Computed values

ωB97X-D3(BJ) gives the encounter complex in the gas-phase protolytic reaction of GaF$_3$ with HBr yielding GaBrF$_2$ and HF (singlet state) an interatomic distance R(Ga-F) for the bond cleaved during the reaction of 1.75 angstrom, a Ga-F MBO (bond broken on reaction) of 0.97, an interatomic distance R(H-Br) for the bond cleaved during the reaction of 1.43 angstrom, a H-Br MBO (bond broken on reaction) of 0.95, a Ga–Br distance (bond formed in the reaction) of 2.62 angstrom and a MBO(Ga–Br) for the bond formed during the reaction of 0.36.